DFT results

Q: What does PET-OMat-S (machine-learned potential) give for intermetallic Ag$_{2}$Cu$_{2}$Zn (R$\bar{3}$m)?
A: The ΔE$_{f}$ is 0.04 eV/atom.

Q: What does PBEsol give for NbTa$_{5}$C$_{2}$As$_{2}$ (Amm2)?
A: The ΔE$_{f}$ is -0.57 eV/atom.

Q: What does r2SCAN give for FeTe (P63/mmc)?
A: The ΔE$_{f}$ is 0.11 eV/atom.

Task: estimate the MS0 result for In$_{2}$Ga$_{5}$P$_{4}$Sb$_{3}$ (R3m) (remark: doubtful: it includes the strain energy of another functional's geometry).
Answer: ΔE$_{f}$ -0.15 eV/atom